Compound & Space group & Method & Remark & Result \\
\hline
Ag2NiLa & Cmcm & r²SCAN & - & colour CIELAB (L*) 78; colour CIELAB (a*) 0.00; colour CIELAB (b*) 5; colour CIELAB (C*) 5 \\
antiperovskite Sc3InC & Pm-3m & r²SCAN & - & sunlight absorbed by an opaque piece 54 %; daylight through a 10 nm film 24 %; mean interband ε2 from 800 to 2500 nm 17 \\
SnNbP2O8 & C2/m & HSE & - & theoretical band gap 2.21 eV \\
SnPtRh3 & P-1 & r²SCAN & - & volume 15.2 Å³ per atom \\
Al2MnI2Br6 & C2/m & r2SCAN+U+rVV10 & - & volume 33.3 Å³ per atom \\
Sn4Pt2Ca & Pnma & r²SCAN & - & states at Fermi level with spin-orbit coupling 0.42 per eV per atom \\
Ba6Sb2AsS & P21/c & r2SCAN+rVV10 & - & formation energy -1.44 eV per atom \\
NpCuTlS3 & Cmcm & r2SCAN shifted to the HSE06 gap & - & refractive index at long wavelengths 2.69; electronic permittivity 7.26; refractive index at 589 nm 3.25; birefringence at long wavelengths 0.298; birefringence at 589 nm 0.756; onset of direct absorption at 1 per μm 2.03 eV \\
Ga4Pd2RuY & R-3m & r²SCAN & metallic, and in good metals electrons carry most of the heat & bulk over shear modulus 2.38; longitudinal sound speed 4.66 km/s; transverse sound speed 2.42 km/s; mean sound speed 2.71 km/s; Debye temperature 315 K; minimum lattice thermal conductivity 0.81 W/(m K) \\
Rh6CaSiSb3 & P-6m2 & r²SCAN & metallic, and in good metals electrons carry most of the heat & bulk over shear modulus 2.36; longitudinal sound speed 5.35 km/s; transverse sound speed 2.78 km/s; mean sound speed 3.11 km/s; Debye temperature 360 K; minimum lattice thermal conductivity 0.92 W/(m K) \\
Nb3Sr2KO9 & P-3m1 & r²SCAN & - & wavelength (dip in reflectance) 550 nm; reflectance (dip in reflectance) 0.0 % \\
skutterudite Os4PrP12 & - & r²SCAN & - & electrons per atom (filled shells, Pr 5d) 2.1; band centre from the Fermi level (filled shells, Pr 5d) -3.92 eV; electrons per atom (filled shells, Os 5d) 7.2; band centre from the Fermi level (filled shells, Os 5d) -2.43 eV; electrons per atom (filled shells, P 3p) 3.4; band centre from the Fermi level (filled shells, P 3p) -3.92 eV \\